TaC in Cmcm
functional: AM05
theoretical band gap: 0.00 eV

BaIPb in R$\bar{3}$m
functional: r²SCAN+D3(BJ)
lattice constant a: 4.960 Å
lattice constant c: 37.04 Å
density: 5.952 g/cm³
mean distance to the nearest neighbour: 3.317 Å
shortest distance from Ba to its first shell of neighbours: 3.419 Å
longest distance from Ba to its first shell of neighbours: 3.534 Å

Ag$_{2}$GeSe$_{4}$Si in Fmm2
functional: rMS-RPBEl
mean electron effective mass: 0.33 electron masses

Ag$_{2}$As$_{2}$LaSr in P$\bar{3}$m1
functional: DFT (PBEsol)
volume: 23.6 Å³ per atom

Pd$_{3}$Si$_{2}$ in R$\bar{3}$m, -2.4% isotropic strain within the (0001) plane
functional: DFT (r2SCAN)
lowest optical phonon at the zone centre (negative if imaginary): 59.25 cm⁻¹

CdSe$_{3}$TeZn$_{3}$ in Pmm2
functional: Stillinger-Weber (force field)
bulk modulus: 67 GPa

ilmenite NiO$_{3}$Ti, +1.5% [1$\bar{1}$00] uniaxial strain
functional: hybrid DFT (HSE06)
remark: not the ground state
theoretical band gap: 4.08 eV

Ta₂CaSr₂BaO₉ in P3̄m1, No. 164
functional: DD-r²SCANH
theoretical band gap: 5.87 eV

GeSn$_{2}$ in P3m1
functional: hybrid DFT (HSE06)
density of states within about 0.4 eV of the Fermi level: 0.074 states/eV per atom

AuH$_{5}$Rb$_{2}$ in I4mm, +2.4% isotropic strain within the (001) plane
functional: hybrid DFT (HSE06)
remark: without LO-TO splitting
highest zone-center phonon frequency: 2087 cm⁻¹

RaMg2TeS2 in Immm
functional: PET-MAD-S 1.6 (machine-learned potential)
lowest optical phonon at the zone centre (negative if imaginary): 34.26 cm⁻¹

Na2YSbTe4 in P2/m
functional: DFT (PBEsol)
lowest optical phonon at the zone centre (negative if imaginary): 38.98 cm⁻¹